Crystal	Symmetry	System	measured	Functional	Remark	E$_{surf}$ [J m-2]
zinc-blende AlP	F-43m, no. 216	(1 1 0) slab, 5.8 Å film	-	LDA	doubtful: it includes the strain energy of another functional's geometry	1.18
rhombohedral MgSiO$_{3}$	R3c, no. 161	(11-20) slab, 4.8 Å film	-	rigid-ion Morse (force field)	-	1.68
orthorhombic PdPtGe$_{2}$	Pmn2$_{1}$, no. 31	(1 0 0) slab, 7.3 Å film	-	PET-OMAD-S (machine-learned potential)	-	1.34
cubic Al	Fm-3m, no. 225	(0 0 1) slab, 12.1 Å film	Al (Fm-3m): mean surface energy = 1.12 J/m²	SevenNet-0 (machine-learned potential)	-	0.72
tetragonal TiRhCoAl	P4mm, no. 99	(1 1 0) slab, 6.4 Å film	-	r²SCAN	doubtful: it includes the strain energy of another functional's geometry	1.85
NbW2Mo2	Fmm2	(010) surface, 9.0 Å film	-	PET-OMat-S (machine-learned potential)	-	2.85
trigonal CdZn$_{2}$O$_{3}$	P3m1, no. 156	(11-20) slab, 8.4 Å film	-	PBEsol+D3	doubtful: it includes the strain energy of another functional's geometry	1.17
Mo6C5	C2/m	(110) surface, 8.8 Å film	-	LDA	doubtful: it includes the strain energy of another functional's geometry	2.40
rhombohedral Nb$_{2}$CN	R-3m, no. 166	(10-10) slab, 3.6 Å film	-	PET-OMAD-S (machine-learned potential)	-	2.52
orthorhombic TaTiSi$_{2}$	Cmmm, no. 65	(0 1 0) slab, 11.1 Å film	-	r2SCAN+SOC	doubtful: it includes the strain energy of another functional's geometry	1.31
cubic Tl	Im-3m, no. 229	(1 1 1) slab, 12.6 Å film	Tl (phase not stated): mean surface energy = 0.56 J/m² (553 K)	RPBE	doubtful: it includes the strain energy of another functional's geometry	0.13
ThCr2Si2-type BaPd2As2	I4/mmm	(100) surface, 8.9 Å film	-	PBE	doubtful: it includes the strain energy of another functional's geometry	0.68